Calculated properties

gaseous SH(NEtMe), name: (ethylmethylamido)hydridosulfur; G0W0@ωB97X-D3(BJ)//ωB97X-D3(BJ) (remark: not checked against measurements); binding energy of occupied level 11 (counted from the highest, with levels of like energy grouped) 21.4 eV; binding energy of occupied level 12 (counted from the highest, with levels of like energy grouped) 23.0 eV; binding energy of occupied level 13 (counted from the highest, with levels of like energy grouped) 24.3 eV; binding energy of occupied level 14 (counted from the highest, with levels of like energy grouped) 28.8 eV